| Formula | Symmetry | Case | experiment | Theory | Result |
|---|---|---|---|---|---|
| Pd | Fm-3m | - | shear modulus = 43 GPa (polycrystal), Young's modulus = 112 GPa (in tension), C11 = 227.1 GPa (cubic, single crystal), C12 = 176.1 GPa (fcc) | PW91 | density of electronic states g(E) within roughly 0.2 eV on either side of the Fermi level 2.230 states/eV per atom; average band velocity magnitude at E<sub>F</sub> 2.776 10⁵ m/s; VRH shear modulus G 41.73 GPa; VRH-averaged elastic modulus E 115.7 GPa; elastic constant C<sub>11</sub> 199.7 GPa; elastic constant C<sub>12</sub> 154.1 GPa |
| Ni4Si3Ge | Pm | - | - | DFT-r2SCAN | density of electronic states g(E) within roughly 0.2 eV on either side of the Fermi level 0.276 states/eV per atom |
| anti-CdI2-type Ti<sub>2</sub>O | - | +1% biaxial strain in the (0001) plane | - | DFT (LDA) | density of electronic states g(E) within roughly 0.2 eV on either side of the Fermi level 0.357 states/eV per atom; strain energy 2.650 meV/atom; mean biaxial stress (tension positive) 3.598 GPa |
| VAlS<sub>3</sub> | No. 155 | - | - | DFT-PBEsol | density of electronic states g(E) within roughly 0.2 eV on either side of the Fermi level 0.518 states/eV per atom; DOS spin polarization near E<sub>F</sub> 99.16 % |
| RuW<sub>7</sub> | No. 229 | +0.8% uniaxial strain along [111] | - | DFT-PBE | density of electronic states g(E) within roughly 0.2 eV on either side of the Fermi level 0.680 states/eV per atom |
| In<sub>2</sub>AlNSb<sub>2</sub> | No. 156 | at 2 GPa | - | PW91 | density of electronic states g(E) within roughly 0.2 eV on either side of the Fermi level 0.203 states/eV per atom |
| Ta<sub>2</sub>Se<sub>3</sub> | No. 11 | - | - | DFT-PBE | density of electronic states g(E) within roughly 0.2 eV on either side of the Fermi level 0.409 states/eV per atom |
| TiTaO4 | Cmmm | +0.5% biaxial strain in the (100) plane | - | DFT-PBEsol | density of electronic states g(E) within roughly 0.2 eV on either side of the Fermi level 0.534 states/eV per atom; DOS spin polarization near E<sub>F</sub> 42.72 %; largest atomic spin magnetic moment 0.428 μB; strain energy 0.713 meV/atom; mean biaxial stress (tension positive) 2.572 GPa |
| Fe3Co3Zn2C2 | P4mm | +2% biaxial strain in the (001) plane | - | DFT-r2SCAN | density of electronic states g(E) within roughly 0.2 eV on either side of the Fermi level 0.662 states/eV per atom; DOS spin polarization near E<sub>F</sub> -49.18 %; largest atomic spin magnetic moment 2.362 μB |
| Ti<sub>4</sub>AlSi<sub>3</sub> | No. 6 | -0.8% biaxial strain in the (010) plane | - | LAK | density of electronic states g(E) within roughly 0.2 eV on either side of the Fermi level 0.496 states/eV per atom |
| NbP | No. 194 | - | - | TPSS | density of electronic states g(E) within roughly 0.2 eV on either side of the Fermi level 0.410 states/eV per atom |
| SiSn | No. 221 | - | - | LAK | density of electronic states g(E) within roughly 0.2 eV on either side of the Fermi level 0.507 states/eV per atom; average band velocity magnitude at E<sub>F</sub> 14.82 10⁵ m/s |
| β′-AgZn | Pm-3m | +1% uniaxial strain along [111] | - | PBE+D3 | density of electronic states g(E) within roughly 0.2 eV on either side of the Fermi level 0.250 states/eV per atom; average band velocity magnitude at E<sub>F</sub> 14.07 10⁵ m/s |
| Zr<sub>2</sub>CoCu | No. 6 | - | - | DFT-r2SCAN | density of electronic states g(E) within roughly 0.2 eV on either side of the Fermi level 0.785 states/eV per atom; average band velocity magnitude at E<sub>F</sub> 2.538 10⁵ m/s |
| ZrTe<sub>2</sub> | No. 164 | +1.5% biaxial strain in the (0001) plane | - | PBE+D3(BJ) | density of electronic states g(E) within roughly 0.2 eV on either side of the Fermi level 0.319 states/eV per atom; average band velocity magnitude at E<sub>F</sub> 4.937 10⁵ m/s; strain energy 3.305 meV/atom; mean biaxial stress (tension positive) 1.217 GPa |
| Au | Fm-3m | - | shear modulus = 27 GPa (approximate value), Young's modulus = 79 GPa (fcc, 293 K, annealed), C11 = 186 GPa (single crystal, 298 K, adiabatic), C12 = 163 GPa (fcc, 298 K) | DFT-PBE | density of electronic states g(E) within roughly 0.2 eV on either side of the Fermi level 0.292 states/eV per atom; average band velocity magnitude at E<sub>F</sub> 13.30 10⁵ m/s; VRH shear modulus G 19.65 GPa; VRH-averaged elastic modulus E 56.30 GPa; elastic constant C<sub>11</sub> 154.2 GPa; elastic constant C<sub>12</sub> 131.4 GPa |